Simulation summary

free-standing θ-Al2O3(001) slab (C2/m) with 6 cation layers, indexed on a 11.8 × 2.9 × 5.6 Å cell, 2×1 cell, with 2 NH3 taken up on each face per 34 Å² cell
functional: PBEsol on r2SCAN+rVV10 geometries
remark: not checked against measurements
adsorption energy per NH3 relative to the bare film (negative if favorable): -1.646 eV

HfZrO4 [Pc], Ga on Hf's site next to La on Hf's site, polar orthorhombic phase, Hf and Zr in alternate (001) planes, charge -1, spin 1/2, about C1 symmetry, nucleus: O with 2 Hf at 2.07 to 2.12 Å and 1 Zr at 2.15 Å, 2.62 Å from the atom with the most spin
functional: HSE06
remark: this charge is never the stable one
p-projected spin magnetization within the atom's PAW sphere: 0.032 electrons

zirconium [P63/mmc, no. 194], substitutional Zn on the Zr site at a prismatic ⟨a⟩ edge dislocation, Burgers vector 1/3⟨11-20⟩, line along [0001], glide plane (1-100), one defect per 10.2 Å of line
functional: RPBE on PBEsol geometries
remark: the same calculation in r2SCAN missed its lab check in other metals
defect–dislocation interaction energy, with attraction counted as positive: 0.62 eV

Co(0001) (clean surface), Cl atom (in AlCl2; bonded to Al) of the adsorbed product of the step AlCl3 → AlCl2* + Cl*, coverage 1.19 per nm²
functional: r2SCAN on r2SCAN+rVV10 geometries
remark: the product may have lower forms
ground-state QTAIM charge of Cl: -0.80 e
net Bader charge of the core-ionized chlorine atom, core-hole charge included: -0.05 e
ΔN_Bader of the adsorbate (core-hole state minus ground state, overestimates charge transfer): 0.85

amorphous In-Ga-O with In:Ga = 1:5, O atom (bonded to 2 In and 2 Ga; to 1 In and 2 Ga without the defect; 2.43 Å from the defect) at interstitial H (charge -1; as H on metal; nearest metals Ga at 1.6 Å, Ga at 2.3 Å, Ga at 2.4 Å, Ga at 2.8 Å and Ga at 3.0 Å)
functional: r²SCAN
remark: such values missed their lab check; a learned potential made the glass; usually not the lowest form at this charge; the sign means little, as η is near 1
¹⁷O QCC (C_Q): -2.00 MHz
η (EFG): 0.92

disilicon dinitride oxide [Cmc21, no. 36], F_O-N_O associate, charge +1, spin 1/2, about Cs symmetry, nucleus: F with 2 Si at 1.78 to 1.79 Å, part of the defect, 3.04 Å from the atom with the most spin
functional: r2SCAN on HSE06 geometries
remark: in a test radical the isotropic part was over 25% off the all-electron value
¹⁹F isotropic hfc constant: -7.34 MHz
¹⁹F dipolar hyperfine coupling T (A∥ = A_iso + 2T): 1.21 MHz

the L10 TiAl(101) / 7.2 Cl atoms per nm² / L10 TiAl(101) junction, listed from the bottom up, close-packed rows parallel, the two leads aligned
functional: r²SCAN
remark: an idealized interface; a lower structure may exist
shortest Cl-Al contact: 2.45 Å
shortest Cl-Ti contact: 2.39 Å

the reaction SiHF* → SiH* + F* on Co/Si-terminated CoSi2(110)
functional: optB88-vdW//rev-vdW-DF2
remark: the same calculation in rev-vdW-DF2 missed its lab check
activation energy from the adsorbed reactant: 0.68 eV

magnesia, Ga_Mg-N_O associate, charge -1, spin 1/2, about C4v symmetry, nucleus: Mg with 6 O at 2.02 to 2.11 Å, 4.24 Å from the atom with the most spin, mean of 4 alike
functional: HSE06
remark: this charge is never the stable one
magnesium-25 quadrupole coupling constant eQV_zz/h: -4.19 MHz
quadrupole asymmetry parameter: 0.01
Voronoi spin population of the atom: 0.008 electrons
s-projected spin magnetization within the atom's PAW sphere: 0.003 electrons
p-projected spin magnetization within the atom's PAW sphere: 0.001 electrons

amorphous Ga-Zn-O with Ga:Zn = 1:5, Ga atom (bonded to 4 O; 2.40 Å from the defect) at interstitial H (charge -1; as a hydroxyl; nearest metals Zn at 2.3 Å, Zn at 2.3 Å, Ga at 2.4 Å, Zn at 2.4 Å and Zn at 2.6 Å)
functional: r²SCAN
remark: such values missed their lab check; a learned potential made the glass; it may ionize in a larger cell; metals trap two of the electrons, and in HSE06 such forms are almost never as stable as charge +1
⁷¹Ga quadrupolar coupling constant C_Q: 13.3 MHz
η (EFG): 0.64

bare Ta(110), ordered monolayer of the thiol C11H24S (R-SH → RS* + ½ H2, R = undecyl), 4.35 molecules per nm², 1 per cell
functional: r2SCAN+rVV10 on rev-vdW-DF2 geometries
remark: this kind of calculation missed its lab check; such changes were mostly too negative
ΔWF upon coating: -2.53 eV

a-InGaZnO (In:Ga:Zn = 1:4:1), O atom (bonded to 1 In, 1 Ga and 1 Zn; 3.51 Å from the defect) at an O vacancy holding two H (charge +2; as one H on metal and a hydroxyl; the missing O was bonded to 2 Ga and 1 Zn; nearest metals Ga at 1.9 Å, Ga at 2.2 Å, Zn at 2.6 Å, Ga at 3.0 Å and Ga at 3.6 Å)
functional: LAK on r2SCAN geometries
remark: such values missed their lab check; a learned potential made the glass
¹⁷O QCC (C_Q): 5.33 MHz

the aqueous cleavage of the Sc-O bond of ScF2(H2O)-OSc(OH)2(H2O) (a cluster model of Sc2O3) by acid hydrolysis with H3O⁺, 3 further explicit waters, etchant at 1 mol/L, hydrolysis
functional: ωB97M-V/C-PCM//B3LYP-D4
remark: this method missed its lab check; the metal has fewer neighbors than in many solids, so may react far more easily than its film; the metal may hold too few waters; ωB97M-V's barriers on metals are below measured ones; forms with a further bridge, which can be much lower, were left out
ΔG‡ at 25 °C (maximum rise in G from the reactants or any prior minimum): 59.9 kJ/mol
decadic logarithm of the Eyring–Polanyi rate per bond in s⁻¹ at 25 °C with etchant at 1 mol dm⁻³: 2.3

zinc(II) oxide, N_O-V_Zn associate, charge +1, C1 symmetry, local vibrational mode: the 3rd highest of 3, in a phonon gap
functional: r²SCAN
remark: the defect's name may not fit its relaxed structure
KE(defect N)/KE(mode): 0.71
fraction of the mode's kinetic energy on a nearby O atom: 0.08
mode KE fraction on one Zn (2.14 Å from defect N): 0.03
modal KE fraction (O neighbour, 1.24 Å from defect N): 0.02
mode KE fraction on one Zn (2.18 Å from defect N): 0.02
tilt of the defect N atom's oscillation direction away from the c-axis: 29 degrees

amorphous In-Ga-O with In:Ga = 2:1, O atom (bonded to 1 In and 2 Ga at 1.84 to 2.07 Å), defect-free, quenched sample 6
functional: r²SCAN
remark: such values missed their lab check; a learned potential made the glass
¹⁷O QCC (C_Q): 4.01 MHz
η (EFG): 0.50

tantalum disilicide [P6222, no. 180], free-standing wire, 0.83 nm across and running along [2-1-10],, 18 atoms per repeat, as Ta6Si12
functional: r²SCAN
remark: this method missed its lab check on elements' work functions; partly reconstructed from the ideal cut
electron work function: 4.63 eV

α-cristobalite SiO2(101) surface with 4.9 single silanol groups per nm², C atom (in C12H16HfN; bonded to H, 2 C and Hf; one of 8 alike) of the adsorbed product of the step O-Hf(MeCp)2(OMe)* + NH3 → O-Hf(MeCp)2(NH2)* + MeOH (earlier: Hf(MeCp)2Me(OMe) binds at O-H and loses Me as CH4), coverage 0.61 per nm²
functional: HSE06 ΔSCF on r2SCAN+rVV10 geometries
remark: not checked against measurements; the product may have lower forms
core-level C 1s binding-energy shift (relative to C bonded to H, 2 C and Hf in gaseous Hf(MeCp)2Me(OMe), a mean over 4 such atoms): 0.38 eV

3C-silicon carbide [F-43m, no. 216], Si_C, 3C polytype, charge +1, spin 1/2, about Cs symmetry, nucleus: Si with 3 C at 1.85 Å and 1 Si at 2.24 Å, 2.24 Å from the atom with the most spin
functional: PBEsol on HSE06 geometries
remark: the isotropic part lacks core polarization
Si-29 contact hyperfine constant: -10.0 MHz
anisotropic ²⁹Si hyperfine constant b (A∥ = a + 2b): -17.5 MHz

substitutional Ga on the Ru site in amorphous Ru50Ti50, mean over sites
functional: RPBE on r2SCAN geometries
remark: not checked against measurements; a learned potential made the glass; sites were chosen for an easy hop of the host's atom
energy gained on bringing a Ru vacancy from far away to a neighbouring site: -0.07 eV
energy barrier for hopping into an adjacent Ru vacancy: 0.41 eV

inward diffusion of O at the Ru(0001) surface, the most weakly bound atom of an adsorbed layer of 15.7 O atoms/nm² (9 per cell), with the others left on the surface, from its most stable site on the surface to that up to 2.15 Å deep
functional: BEEF-vdW + harmonic transition-state theory on rescaled rev-vdW-DF2 geometries and vibrations
remark: not checked against measurements
log10 of the rate coefficient in 1/s at 200 °C: -36.4
log10 of the rate coefficient in 1/s at 300 °C: -27.8
log10 of the rate coefficient in 1/s at 400 °C: -21.7

amorphous In-Zn-O with In:Zn = 1:3, O atom (of a hydroxyl; neighbours Zn at 2.06 Å (which has 4 O), Zn at 2.07 Å (4 O), Zn at 2.12 Å (4 O); H at 0.972 Å; 0.97 Å from the defect) at interstitial H (charge +1; as a hydroxyl; nearest metals Zn at 2.3 Å, Zn at 2.4 Å, Zn at 2.5 Å, Zn at 2.8 Å and In at 3.3 Å)
functional: HSE06 on r2SCAN geometries
remark: such values missed their lab check; a learned potential made the glass; includes a lasting rearrangement of the glass
¹⁷O QCC (C_Q): -5.18 MHz
η (EFG): 0.84

amorphous In-Ga-O with In:Ga = 3:1, O atom (bonded to 4 In; 3.55 Å from the defect) at interstitial H (charge -1; as H on metal; nearest metals Ga at 1.6 Å, In at 2.3 Å, In at 3.0 Å, Ga at 3.4 Å and In at 3.5 Å)
functional: LAK on r2SCAN geometries
remark: such values missed their lab check; a learned potential made the glass; usually not the lowest form at this charge; includes a lasting rearrangement of the glass
¹⁷O QCC (C_Q): -1.53 MHz

oxygen vacancy near the a-HfO2/a-SiO2 interface, 0.6 Å into the amorphous HfO2 from interface 2, total charge 0, reaction: the O vacancy + H2 → 2 H on its cations
functional: RPBE
remark: one path at one site in one model; not checked against measurements
IS energy referenced to the separated reactants, neutral site and gas-phase H2: 1.45 eV
energy at the top of the minimum-energy path relative to the unreacted neutral site and isolated H2: 1.68 eV
final-state energy relative to the isolated neutral site and gas-phase H2: -0.05 eV

amorphous Ga-Zn-O with Ga:Zn = 5:1, O atom (neighbours Ga at 1.81 Å (which has 4 O), Ga at 1.85 Å (4 O), Zn at 1.99 Å (4 O)), defect-free, quenched sample 2, 1 eV broadening, energy scale calibrated to ZnO's measured peak
functional: r2SCAN with a full core hole
remark: such values missed their lab check; a learned potential made the glass
O K-edge XANES onset energy at σ = 0.25 Mb: 532.60 eV
absorption-weighted mean photon energy ⟨E⟩ at the O K edge from 528 to 548 eV: 538.78 eV
energy of the 1st of 4 peaks in the oxygen K-edge X-ray absorption spectrum: 534.4 eV
hν at the 2nd of 4 O K-edge absorption maxima: 536.9 eV
photon energy at the 3rd of 4 O K-edge absorption maxima: 539.2 eV
O K-edge NEXAFS peak position (4th of 4): 542.8 eV

an extra La atom in amorphous MgSiO3, mean over cells' lowest sites
functional: DD-PBE0 on r2SCAN geometries
remark: not checked against measurements; a learned potential made the glass; a charge between them is left out, as it didn't stay on the guest
ε(1+/3+) − Ev: 5.71 eV

the reaction SiH3N(CH3)2* → SiH2N(CH3)2* + H* on Si-terminated NiSi2(111) precovered with 1.7 PF3 per nm², 1.15 nm² cell
functional: rev-vdW-DF2
remark: this method missed its lab check on clean surfaces' barriers; the barrier may be too high, as the path starts above the reactants' lowest state; the saddle has no imaginary mode on a rigid slab; any barrier to entering the layer is left out
energy of the activated complex relative to the reactant in the gas phase: -0.79 eV

gaseous GeCl3(hfac), name: trichloro(hexafluoroacetylacetonato)germane
functional: G0W0@ωB97X-D3(BJ)//ωB97X-D3(BJ)
remark: not checked against measurements
binding energy of occupied level 29, counted from the highest, with levels of like energy grouped: 25.7 eV
binding energy of occupied level 30, counted from the highest, with levels of like energy grouped: 26.0 eV
binding energy of occupied level 31, counted from the highest, with levels of like energy grouped: 26.2 eV
binding energy of occupied level 32, counted from the highest, with levels of like energy grouped: 27.0 eV
binding energy of occupied level 33, counted from the highest, with levels of like energy grouped: 33.5 eV
binding energy of occupied level 34, counted from the highest, with levels of like energy grouped: 38.7 eV

monoclinic HfO2 (P21/c) alloyed with Y and Mo at 12.5% and 6.25% of the metal sites, respectively, stress-free, one quasi-random Hf26Y4Mo2O64 cell
functional: LDA
remark: not checked against measurements
shortest pseudocubic lattice parameter: 5.077 Å
intermediate pseudo-cubic cell parameter: 5.167 Å
longest pseudocubic lattice constant: 5.220 Å

amorphous Si3N4 with 4.3 NH2 and 4.3 NH per nm², etch step (*N)2(*NH)Si(OH) + H2O(g) → (*N)(*NH)Si(OH)2 + *NH (H2O breaking the Si-N back bond (to *N)), at the Si that starts bonded to O at 1.64, N at 1.71, N at 1.79 and N at 1.86 Å, whose 1.86 Å bond breaks, 1.16 nm² cell
functional: rev-vdW-DF2//r2SCAN+rVV10
remark: not checked against measurements; one patch of a glass that a learned potential made; one site of one small amorphous model; the surface is metastable, as it has a lower form
E_ads = E(surface + reactant) − E(surface) − E(reactant): -0.74 eV

amorphous In-Ga-O with In:Ga = 1:2, Ga atom (with a share of the trapped electrons; neighbours O at 1.82, 1.88 and 1.90 Å; nearest metal In at 2.58 Å; 1.65 Å from the defect) at an O vacancy with one H 3.6 Å away (charge -1; as H on metal; the missing O was bonded to 1 In and 2 Ga; the metals nearest to the vacant site are In at 1.5 Å, Ga at 1.7 Å, In at 2.5 Å, Ga at 3.0 Å and Ga at 3.3 Å)
functional: LAK on r2SCAN geometries
remark: such values missed their lab check; a learned potential made the glass; metals trap two of the electrons, and in HSE06 such forms are almost never as stable as charge +1
⁷¹Ga quadrupolar coupling constant C_Q: -23.7 MHz
η (EFG): 0.28

unmodified copper (100), ordered monolayer of the carboxylic acid C8H8O2 (R-COOH → RCOO* + ½ H2, R = benzyl)
functional: optB88-vdW on rev-vdW-DF2 geometries
remark: not checked against measurements; a small difference, which magnifies errors
energy change per molecule added on taking the packing density from 3.94 to 4.51 per nm² (negative if energy is released): -1.3 eV
energy change per molecule added on taking the packing density from 4.51 to 5.26 per nm² (negative if energy is released): -0.3 eV

W(110) (clean surface), C atom (in C4H10O2P; bonded to 3 H and C) of reacted BuPO3H2 (split into C4H10O2P (on W) and OH (on W)), coverage 0.67 per nm²
functional: PBEsol ΔSCF on r2SCAN+rVV10 geometries
remark: its lab check passed, but had no case like this; other products may be lower
EB(C 1s) (EF = 0, calibrated to one experimental line): 284.57 eV